compound & space group & system & theory & result & observed \\
\hline
triclinic ZnCdN₁₂ (zinc cadmium nitride) & P1 & - & SOGGA & hole effective mass (harmonic mean over directions) 2.936 m0 & - \\
SrPtGe3 & I4mm & (100) surface, 4.5 Å film & PBEsol & calculated band gap 0.0 eV & bulk SrPtGe3 (BaNiSn3 type, I4mm): band gap 0 eV (a metal, no gap) \\
trigonal V₁₀Si₆C & P-31m & - & optB88-vdW & density of states N(E) averaged over approximately E_F ± 0.4 eV 0.717 states/eV per atom & - \\
LaPtAuSi2 & - & (100) film, about 11 Å thick (on the ordered crystal's own axes), with Pd for the outermost Au & HSE06 & work function φ 3.9 eV & - \\